* tetragonal Cr5B2Ge [No. 140], neutral interstitial C (C_{i}), 32-atom supercell: rev-vdW-DF2 density of states within about 0.4 eV of the Fermi level 1.010 states/eV per atom
* Sc3UCo6Ge2 [P3m1], Si substituting for Ge (site 1 of 2), 16.7% Si: PBEsol density of states within about 0.4 eV of the Fermi level 1.110 states/eV per atom
* trigonal intermetallic Fe2Co3 [No. 156], Al dopant on a Fe site (Al_{Fe}) (site 1 of 4), 25% Al-doped: OFR2 density of states within about 0.4 eV of the Fermi level 1.263 states/eV per atom, spin polarisation near the Fermi level -30.67 %, net spin moment of the cell 15.83 μB, largest spin moment on one atom 2.428 μB
* ScZrSi [P4/nmm], neutral Zr-on-Sc antisite, 24-atom cell: vdW-DF3-opt2 density of states within about 0.4 eV of the Fermi level 0.831 states/eV per atom
* rhombohedral intermetallic Ta2NiAl3 [No. 166], Cu dopant on a Ni site (Cu_{Ni}), 1-in-4 replacement: TASK density of states within about 0.4 eV of the Fermi level 0.415 states/eV per atom
* trigonal intermetallic Fe2Co3Pd3 [No. 156], Li dopant on a Pd site (Li_{Pd}) (next to 6 Co and 6 Pd), 8.33% Li-doped: r2SCAN density of states within about 0.4 eV of the Fermi level 0.666 states/eV per atom, spin polarisation near the Fermi level -57.08 %, net spin moment of the cell 48.45 μB, largest spin moment on one atom 3.041 μB
* LaMn2BSi2 [P4/mmm], Sn substituting for Si, 1 in 8: PBEsol density of states within about 0.4 eV of the Fermi level 0.615 states/eV per atom, spin polarisation near the Fermi level -17.49 %, net spin moment of the cell 4.447 μB, largest spin moment on one atom 0.638 μB
* tetragonal intermetallic AuAg2Sn [No. 119], Pt dopant on an Ag site (Pt_{Ag}) (site 1 of 2), 1-in-16 replacement: optB88-vdW density of states within about 0.4 eV of the Fermi level 0.232 states/eV per atom
* tetragonal barium bismuth selenide Ba4BiSe2 [No. 141], Y dopant on a Ba site (Y_{Ba}), 1-in-16 replacement: TM density of states within about 0.4 eV of the Fermi level 0.697 states/eV per atom
* tetragonal ruthenium nickel germanide RuNiGe4 [No. 140], Ga dopant on a Ge site (Ga_{Ge}), 3.12% Ga-doped: HSEsol density of states within about 0.4 eV of the Fermi level 0.316 states/eV per atom
* Zr4FeCu3 [P4/mmm], neutral Fe vacancy, 32-atom cell: PBEsol density of states within about 0.4 eV of the Fermi level 1.015 states/eV per atom, spin polarisation near the Fermi level 1.73 %, net spin moment of the cell 0.577 μB, largest spin moment on one atom 0.875 μB
* tetragonal Sc4AsS4 [No. 87], Ga dopant on an As site (Ga_{As}), 1-in-4 replacement: PBEsol density of states within about 0.4 eV of the Fermi level 0.362 states/eV per atom